Calculated properties

Si_S defect in a free-standing 1T-HfS2 monolayer by r2SCAN+rVV10 + SOC (remark: such values missed their lab check) -> acceptor level (−/0) above Ev 1.23 eV, acceptor level (−/0) below Ec 0.33 eV, position of the 0/-1 defect transition level relative to E_vac -5.41 eV, double acceptor level (2−/−) above Ev 1.67 eV, double acceptor level (2−/−) below Ec -0.11 eV, position of the -1/-2 defect transition level relative to E_vac -4.97 eV
alpha-Al2O3 in R-3c, interstitial Ru, net spin 1 μB at charge -1 and 0 μB at charge -2 by DD-r2SCAN (remark: one charge is never the lowest (negative U)) -> double acceptor level (2−/−) above Ev 7.67 eV, double acceptor level (2−/−) below Ec 2.48 eV